Computed values

Hf2Ti3Zn3 in Pmmm; r²SCAN; 11 component of the elastic stiffness tensor in Voigt notation: 155 GPa; 12 component of the elastic stiffness tensor in Voigt notation: 69.6 GPa; 13 component of the elastic stiffness tensor in Voigt notation: 94.6 GPa; 22 component of the elastic stiffness tensor in Voigt notation: 150 GPa; 23 component of the elastic stiffness tensor in Voigt notation: 88.3 GPa; 33 component of the elastic stiffness tensor in Voigt notation: 149 GPa
TmNaRb<sub>2</sub>Cl<sub>6</sub> in Fm-3m, No. 225; r2SCAN+rVV10; 11 component of the elastic stiffness tensor in Voigt notation: 55.6 GPa; 12 component of the elastic stiffness tensor in Voigt notation: 10.5 GPa; 44 component of the elastic stiffness tensor in Voigt notation: 10.4 GPa
ZrScSb<sub>2</sub> in R-3m, No. 166; r2SCAN+rVV10; 11 component of the elastic stiffness tensor in Voigt notation: 142 GPa; 12 component of the elastic stiffness tensor in Voigt notation: 44.1 GPa; 13 component of the elastic stiffness tensor in Voigt notation: 68.8 GPa; 33 component of the elastic stiffness tensor in Voigt notation: 121 GPa; 44 component of the elastic stiffness tensor in Voigt notation: 69.6 GPa; 14 component of the elastic stiffness tensor in Voigt notation: 30.8 GPa
C<sub>12</sub>H<sub>10</sub>Br<sub>2</sub>N<sub>2</sub> in P2<sub>1</sub>/c, No. 14; r2SCAN+rVV10; 11 component of the elastic stiffness tensor in Voigt notation: 38.9 GPa; 12 component of the elastic stiffness tensor in Voigt notation: 5.8 GPa; 13 component of the elastic stiffness tensor in Voigt notation: 9.2 GPa; 22 component of the elastic stiffness tensor in Voigt notation: 15.7 GPa; 23 component of the elastic stiffness tensor in Voigt notation: 11.1 GPa; 33 component of the elastic stiffness tensor in Voigt notation: 18.2 GPa
Ti<sub>4</sub>ScN<sub>5</sub> in Immm, No. 71; r²SCAN; 11 component of the elastic stiffness tensor in Voigt notation: 533 GPa; 12 component of the elastic stiffness tensor in Voigt notation: 129 GPa; 13 component of the elastic stiffness tensor in Voigt notation: 169 GPa; 22 component of the elastic stiffness tensor in Voigt notation: 571 GPa; 23 component of the elastic stiffness tensor in Voigt notation: 133 GPa; 33 component of the elastic stiffness tensor in Voigt notation: 531 GPa
CaMg11Pd in C2/m; r²SCAN; 44 component of the elastic stiffness tensor in Voigt notation: 35.3 GPa; 55 component of the elastic stiffness tensor in Voigt notation: 21.9 GPa; 66 component of the elastic stiffness tensor in Voigt notation: 14.9 GPa; 15 component of the elastic stiffness tensor in Voigt notation: 3.0 GPa; 25 component of the elastic stiffness tensor in Voigt notation: -4.8 GPa; 35 component of the elastic stiffness tensor in Voigt notation: -1.4 GPa
TiAg<sub>2</sub>BaF<sub>8</sub> in P2/m, No. 10; r²SCAN; 44 component of the elastic stiffness tensor in Voigt notation: 9.8 GPa; 55 component of the elastic stiffness tensor in Voigt notation: 11.4 GPa; 66 component of the elastic stiffness tensor in Voigt notation: 9.6 GPa; 15 component of the elastic stiffness tensor in Voigt notation: -9.4 GPa; 25 component of the elastic stiffness tensor in Voigt notation: -4.1 GPa; 35 component of the elastic stiffness tensor in Voigt notation: -12.6 GPa
AlPtBa in P4/nmm, No. 129; r2SCAN+rVV10; 11 component of the elastic stiffness tensor in Voigt notation: 76.2 GPa; 12 component of the elastic stiffness tensor in Voigt notation: 25.2 GPa; 13 component of the elastic stiffness tensor in Voigt notation: 18.1 GPa; 33 component of the elastic stiffness tensor in Voigt notation: 13.6 GPa; 44 component of the elastic stiffness tensor in Voigt notation: 16.4 GPa; 66 component of the elastic stiffness tensor in Voigt notation: 11.9 GPa
Pt<sub>9</sub>PdV<sub>2</sub> in P4/mmm, No. 123; r²SCAN; 11 component of the elastic stiffness tensor in Voigt notation: 356 GPa; 12 component of the elastic stiffness tensor in Voigt notation: 207 GPa; 13 component of the elastic stiffness tensor in Voigt notation: 198 GPa; 33 component of the elastic stiffness tensor in Voigt notation: 347 GPa; 44 component of the elastic stiffness tensor in Voigt notation: 108 GPa; 66 component of the elastic stiffness tensor in Voigt notation: 129 GPa
Zr2BN in Cmcm; r²SCAN; 11 component of the elastic stiffness tensor in Voigt notation: 378 GPa; 12 component of the elastic stiffness tensor in Voigt notation: 159 GPa; 13 component of the elastic stiffness tensor in Voigt notation: 108 GPa; 22 component of the elastic stiffness tensor in Voigt notation: 299 GPa; 23 component of the elastic stiffness tensor in Voigt notation: 134 GPa; 33 component of the elastic stiffness tensor in Voigt notation: 421 GPa
AgY<sub>3</sub>O<sub>6</sub> in P-1, No. 2; r²SCAN; 11 component of the elastic stiffness tensor in Voigt notation: 235 GPa; 12 component of the elastic stiffness tensor in Voigt notation: 97.7 GPa; 13 component of the elastic stiffness tensor in Voigt notation: 114 GPa; 22 component of the elastic stiffness tensor in Voigt notation: 327 GPa; 23 component of the elastic stiffness tensor in Voigt notation: 89.2 GPa; 33 component of the elastic stiffness tensor in Voigt notation: 208 GPa
RuMgAs in Pnma, No. 62; r²SCAN; 44 component of the elastic stiffness tensor in Voigt notation: 40.2 GPa; 55 component of the elastic stiffness tensor in Voigt notation: 65.2 GPa; 66 component of the elastic stiffness tensor in Voigt notation: 40.7 GPa
MnFe(PO4)2 in P21/m; r2SCAN+U; 44 component of the elastic stiffness tensor in Voigt notation: 43.9 GPa; 55 component of the elastic stiffness tensor in Voigt notation: 52.1 GPa; 66 component of the elastic stiffness tensor in Voigt notation: 25.2 GPa; 15 component of the elastic stiffness tensor in Voigt notation: -2.7 GPa; 25 component of the elastic stiffness tensor in Voigt notation: -6.8 GPa; 35 component of the elastic stiffness tensor in Voigt notation: -1.7 GPa
Al<sub>3</sub>CoZr<sub>3</sub>Ge<sub>2</sub> in P-62m, No. 189; r²SCAN; 11 component of the elastic stiffness tensor in Voigt notation: 208 GPa; 12 component of the elastic stiffness tensor in Voigt notation: 95.4 GPa; 13 component of the elastic stiffness tensor in Voigt notation: 83.2 GPa; 33 component of the elastic stiffness tensor in Voigt notation: 231 GPa; 44 component of the elastic stiffness tensor in Voigt notation: 108 GPa
SnPt<sub>2</sub>Sc in Fm-3m, No. 225; r²SCAN (remark: elastically unstable); 11 component of the elastic stiffness tensor in Voigt notation: 143 GPa; 12 component of the elastic stiffness tensor in Voigt notation: 158 GPa; 44 component of the elastic stiffness tensor in Voigt notation: 49.2 GPa
Ba2Ag4Sn3Bi in P-4m2; r²SCAN; 11 component of the elastic stiffness tensor in Voigt notation: 74.3 GPa; 12 component of the elastic stiffness tensor in Voigt notation: 37.2 GPa; 13 component of the elastic stiffness tensor in Voigt notation: 45.1 GPa; 33 component of the elastic stiffness tensor in Voigt notation: 73.4 GPa; 66 component of the elastic stiffness tensor in Voigt notation: 19.8 GPa
ordered Ge<sub>0.125</sub>Si<sub>0.875</sub> in P-43m, No. 215; r²SCAN; 11 component of the elastic stiffness tensor in Voigt notation: 163 GPa; 12 component of the elastic stiffness tensor in Voigt notation: 59.3 GPa; 44 component of the elastic stiffness tensor in Voigt notation: 80.2 GPa
GaBa in P-1, No. 2; r²SCAN; 45 component of the elastic stiffness tensor in Voigt notation: -0.3 GPa; 46 component of the elastic stiffness tensor in Voigt notation: -3.8 GPa; 56 component of the elastic stiffness tensor in Voigt notation: 6.7 GPa
Al<sub>5</sub>PtFe<sub>4</sub> in P4/mmm, No. 123; r²SCAN; 11 component of the elastic stiffness tensor in Voigt notation: 159 GPa; 12 component of the elastic stiffness tensor in Voigt notation: 81.5 GPa; 13 component of the elastic stiffness tensor in Voigt notation: 103 GPa; 33 component of the elastic stiffness tensor in Voigt notation: 227 GPa; 44 component of the elastic stiffness tensor in Voigt notation: 114 GPa; 66 component of the elastic stiffness tensor in Voigt notation: 137 GPa
Cu<sub>7</sub>Y<sub>4</sub>O<sub>16</sub> in P-1, No. 2; r²SCAN; 44 component of the elastic stiffness tensor in Voigt notation: 75.2 GPa; 55 component of the elastic stiffness tensor in Voigt notation: 77.6 GPa; 66 component of the elastic stiffness tensor in Voigt notation: 80.9 GPa; 14 component of the elastic stiffness tensor in Voigt notation: -12.4 GPa; 15 component of the elastic stiffness tensor in Voigt notation: -2.9 GPa; 16 component of the elastic stiffness tensor in Voigt notation: 47.2 GPa
ordered SrZnSn<sub>0.5</sub>Si<sub>0.5</sub> in P-6m2, No. 187; r²SCAN; 11 component of the elastic stiffness tensor in Voigt notation: 116 GPa; 12 component of the elastic stiffness tensor in Voigt notation: 26.6 GPa; 13 component of the elastic stiffness tensor in Voigt notation: 26.4 GPa; 33 component of the elastic stiffness tensor in Voigt notation: 61.7 GPa; 44 component of the elastic stiffness tensor in Voigt notation: 32.2 GPa
ordered TaTe<sub>1.5</sub>S<sub>0.5</sub> in P-1, No. 2; r2SCAN+rVV10; 11 component of the elastic stiffness tensor in Voigt notation: 112 GPa; 12 component of the elastic stiffness tensor in Voigt notation: 15.7 GPa; 13 component of the elastic stiffness tensor in Voigt notation: 27.5 GPa; 22 component of the elastic stiffness tensor in Voigt notation: 42.0 GPa; 23 component of the elastic stiffness tensor in Voigt notation: 20.5 GPa; 33 component of the elastic stiffness tensor in Voigt notation: 128 GPa
MgMn<sub>3</sub>O<sub>13</sub>P<sub>3</sub> in P2<sub>1</sub>/m, No. 11; r2SCAN+U; 11 component of the elastic stiffness tensor in Voigt notation: 103 GPa; 12 component of the elastic stiffness tensor in Voigt notation: 64.5 GPa; 13 component of the elastic stiffness tensor in Voigt notation: 65.2 GPa; 22 component of the elastic stiffness tensor in Voigt notation: 299 GPa; 23 component of the elastic stiffness tensor in Voigt notation: 48.2 GPa; 33 component of the elastic stiffness tensor in Voigt notation: 210 GPa
Mg2Pd3Sn2 in R3m; r²SCAN; 11 component of the elastic stiffness tensor in Voigt notation: 161 GPa; 12 component of the elastic stiffness tensor in Voigt notation: 88.3 GPa; 13 component of the elastic stiffness tensor in Voigt notation: 64.6 GPa; 33 component of the elastic stiffness tensor in Voigt notation: 171 GPa; 44 component of the elastic stiffness tensor in Voigt notation: 36.1 GPa; 14 component of the elastic stiffness tensor in Voigt notation: -13.8 GPa